Computed values

- SrCu2GeSe4 (Ama2), Ga replacing Ge, 1 out of 4: r²SCAN energy of substitution -0.7 eV
- Y5PtTe4 (I4/mmm), (110) surface, 6.0 Å film: vdW-DF-cx workfunction 3.2 eV
- Cd3HgSe4 (Pmc2_1), (1 1 0) slab, 11.3-Å-thick slab: vdW-DF-cx electron affinity 4.7 eV
- Ti6GaN, (11-20) film, ≈12-Å-thick layer, indices in the ordered crystal's lattice basis: mBEEF calculated band gap 0.0 eV
- Fe2Ir (C2/m), (1 1 0) slab, 5.3-Å-thick slab: PBEsol+DMFT largest long-lived d-shell local moment in the paramagnetic state 2.790 μ_B, largest instantaneous d-electron local moment 2.950 μ_B
- NaCuC2 (P4/mmm), (110) surface, 15.8 Å film: HLE17 calculated band gap 2.4 eV
- Ba2Cu2CoO2Se2 (I4/mmm): HSE largest atomic spin magnetic moment 2.620 μ_B
- BaPdSi3 (I4mm), (100) surface, 8.7 Å film: GGA-PBEsol workfunction 3.6 eV
- CuNi2GeO6 (R3): optPBE-vdW (remark: doubtful: it includes the strain energy of another functional's geometry) ΔHf -1.1 eV atom⁻¹
- BiSF (P3m1), sheet, 1-layer: HSE06+D3 (remark: doubtful) ionization potential 7.6 eV
- Co2CuAl2 (R-3m): GGA-PBEsol N(E) within ~0.4 eV of EF 0.994 states/eV per atom, degree of spin polarisation around EF -39.36 %, largest atomic spin magnetic moment 0.926 μ_B
- Y2CuCo3Ge4 (P-4m2), neutral B interstitial, 30-atom cell, from the pure elements: r²SCAN (remark: doubtful) E_f 1.5 eV